Simulation summary

[r²SCAN] tetragonal HfTa4Nb5 [P4/mmm], (101)-oriented surface, 9.7-Å-thick slab: density of states within about 0.2 eV of the Fermi energy = 1.105 states/eV per atom
[rev-vdW-DF2] hexagonal Ni2SnTe2 [P63/mmc], nanosheet, 3 monolayers: density of states within about 0.2 eV of the Fermi energy = 0.627 states/eV per atom
[r²SCAN] hexagonal V2IrC [P63/mmc]: density of states within about 0.2 eV of the Fermi energy = 0.575 states/eV per atom
[r2SCAN+D4] tetragonal AgCu [P4/mmm]: density of states within about 0.2 eV of the Fermi energy = 0.270 states/eV per atom
[HSE] FePd2Zn [P4/mmm]: density of states within about 0.2 eV of the Fermi energy = 0.288 states/eV per atom, spin polarization P close to the Fermi level = -37.80 %, maximum local spin moment = 3.486 μB
[vdW-DF3-opt1] tetragonal Ti4Ru5Al [P4/mmm], (101)-oriented surface, 11.9-Å-thick slab: density of states within about 0.2 eV of the Fermi energy = 0.425 states/eV per atom
[rVV10] CeCrS3 [Pnma], (010) surface, 7.4 Å film: density of states within about 0.2 eV of the Fermi energy = 1.161 states/eV per atom, spin polarization P close to the Fermi level = 75.07 %, maximum local spin moment = 2.577 μB
[r2SCAN+SOC] tetragonal Hf5C4N [I4/m], (110)-oriented surface, 10.3-Å-thick slab: density of states within about 0.2 eV of the Fermi energy = 0.144 states/eV per atom